Simulation summary

When a defect pair of As incorporated on the Si sublattice and a Si-site vacancy (AsSi–VSi) in 4H-SiC (Si(k) and Si(k) sites, total magnetization 2 μ_B (q = -1) and 1 μ_B (q = -2)) is calculated with DD-r2SCAN (remark: the spin is unsure; such values missed their lab check), the vertical emission energy if radiative (electron capture at charge -1) is 0.64 eV, the vertical photoionization energy (electron release from charge -2) is 1.38 eV, the vertical emission energy if radiative (hole capture at charge -2) is 2.12 eV and the vertical photoionization energy (hole release from charge -1) is 2.87 eV. When Y on Zr's site next to a vacancy of O in HfZrO4 (Pc) (on the O site with 1 Hf + 2 Zr neighbours at a mean 2.11 Å, net spin 0 μB at charge -1 and 1 μB at charge -2, in a metastable form at charge -1) is calculated with HISS (remark: one charge is never the lowest (negative U); the pair isn't bound at some charges; the host also self-traps holes; such values missed their lab check), the vertical emission energy if radiative (hole capture at charge -2) is 5.10 eV.